DFT results

According to LAK ΔSCF on r2SCAN geometries, an O atom (bonded to 3 Mo at 2.07 to 2.18 Å; 3.3 Å from the defect's centre; 1.3 Å outside the electrode's outer plane) at Ti on Al's site (2.3 Å into the amorphous Al2O3 from the electrode's outer plane) in a stack of Mo(110)/a-Al₂O₃/Mo(110) stack with 6.2 extra O atoms per nm² (remark: atoms' shifts narrowly missed their lab check; one small model of the interface; the stack has a lower, rebuilt form; includes a wider rearrangement of the stack; atoms move off their sites; the shift's zero is unsure by a few tenths of an eV) has an O 1s XPS chemical shift from the mean binding energy 3–5.5 Å from the metal electrode in defect-free amorphous Al₂O₃ of -1.77 eV.
According to PBEsol ΔSCF on r2SCAN+rVV10 geometries, an O atom (bonded to H and C, and to Hf of the surface; donating an H bond to O) of intact adsorbed iPrOH on (1̄11) face of monoclinic-phase HfO₂ hydroxylated to 2.3 terminal and 2.3 bridging OH nm⁻² with 2.3 coadsorbed H₂O nm⁻² (adsorbate coverage of 0.76 per nm²) (remark: not checked against measurements) has a core-level O 1s binding-energy shift relative to O bonded to H and C in gaseous iPrOH of -0.55 eV.
At the HSE06 ΔSCF on r2SCAN geometries level, P on Si's site next to a vacancy of O in HfSiO4 in I41/amd (charge -3, atom: O with 1 P at 1.71 Å and 2 Hf at 2.14 to 2.31 Å, 1.5 Å from the defect) (remark: such values missed their lab check) shows an O 1s binding energy shift with respect to the pristine bulk of -1.49 eV.
At the HSE06 ΔSCF on r2SCAN geometries level, an O atom (neighbours Ga at 1.85 Å (which has 4 O), Zn at 1.89 Å (4 O), Zn at 1.92 Å (4 O)) in a-InGaZnO (In:Ga:Zn = 1:1:4) (pristine, quenched model 5) (remark: not checked against measurements; a learned potential made the glass) shows an O 1s core-level shift (CLS) from the mean O binding energy in the pristine film of -0.20 eV.